Computed values

Task: estimate the r2SCAN result for rhombohedral Y8CP3S3 (R-3m, no. 166).
Answer: calculated band gap 0.00 eV

Task: estimate the r2SCAN result for tetragonal RuFeZr2 (P4/mmm, no. 123).
Answer: avg. Bader vol. (Zr) 13.7 Å3, avg. Bader vol. (Fe) 17.9 Å3 and avg. Bader vol. (Ru) 21.7 Å3